hexagonal LuCoSi2 (space group P6_3/mmc) was studied in r²SCAN, where its volume equals 15.0 Å³ per atom.